- rhombohedral Mn$_5$Al$_8$, Li substitutional on Al (next to 7 Al and 5 Mn), 1 in 16: DFT-PBEsol (remark: doubtful) substitution energy 1.09 eV
- cobaltic chloride (CoCl$_3$) (space group C2/m), isolated sheet, 1 layer: rVV10 theoretical smallest direct gap 1.207 eV
- hafnon (hafnium(IV) silicate), Na substitutional on Hf, 1 in 6: TM (remark: doubtful: the moment doesn't fit the electron count, so bands are partly filled on this k-mesh) net spin moment of the cell 2.78 μB, largest spin moment on one atom 0.403 μB
- Hf$_4$ZrTiS$_2$Se$_{10}$ (space group P1): r2SCAN+D3(BJ) (remark: doubtful) mean electron mass 0.58 electron masses
- CaTiP2O8 (space group C2/m), Ge substituting for P, 1 in 6: DFT-HSE06 theoretical widest gap near the Fermi level 2.257 eV, theoretical gap between filled and empty levels 2.257 eV, net spin moment of the cell 1 μB, largest spin moment on one atom 0.768 μB
- V$_2$Te$_3$ (space group R-3c), neutral vanadium interstitial, 30-atom cell, Te-rich: MACE-MPA-0 (machine-learned potential) defect formation energy 0.82 eV
- Fe5Pt5Pd2 (space group C2/m): SevenNet-0 (machine-learned potential) volume 13.9 Å³ per atom
- Mo$_2$CSi (space group P-6m2), vanadium substitutional on Mo, 1 in 18: DFT-HSE06 substitution energy -0.28 eV